According to r2SCAN, TiSi₂GeO₈ in P1̄ (at 4 GPa) (remark: doubtful) has a mean electron effective mass of 2.28 electron masses.